[harmonic transition-state theory on r²SCAN+rVV10//rev-vdW-DF2] the reaction N2O* → NO* + N* on Ru(0001) precovered with 4.9 C2H5 per nm², 1.02 nm² cell (remark: the same calculation in rev-vdW-DF2 missed its lab check on clean surfaces' barriers; the layer has a lower arrangement that the search missed; the layer rearranges into a higher form than its reference, and a lower one may exist; the search may have missed a lower arrangement of the layer): log10(kf/s⁻¹) at 200 °C = 11.2, log10(kf/s⁻¹) at 300 °C = 11.6, log10(kf/s⁻¹) at 400 °C = 11.8, log₁₀(k_−1/s⁻¹), reverse step, per site with θ = 1 for each reacting adsorbate, T = 300 °C = -8.3
[harmonic transition-state theory on optB88-vdW//rev-vdW-DF2] reaction Rh(C2H4)2(acac)* → Rh(CH3C(O)CHC(CH2)O)(C2H4)2* + H* on Rh(211) precovered with 11.2 H per nm², 1.78 nm² cell, acac: acetylacetonate (remark: the same calculation in rev-vdW-DF2 missed its lab check on clean surfaces' barriers; may be too fast, as any rise to the separated fragments isn't counted): log10(kf/s⁻¹) at 200 °C = 8.8, log10(kf/s⁻¹) at 300 °C = 9.4, log10(kf/s⁻¹) at 400 °C = 9.9
[harmonic transition-state theory on optB88-vdW//rev-vdW-DF2] Ir(cyclo[CH2CHCHCHCHCH])(EtCp)* → Ir(EtCp)* + cyclo[CH2CHCHCHCHCH]* on Ir(111) (remark: the same calculation in rev-vdW-DF2 missed its lab check on barriers; an adsorbate's ring lies on the surface, and has nearly left its metal): log10(kf/s⁻¹) at 200 °C = 6.7, log10(kf/s⁻¹) at 300 °C = 7.8, log10(kf/s⁻¹) at 400 °C = 8.6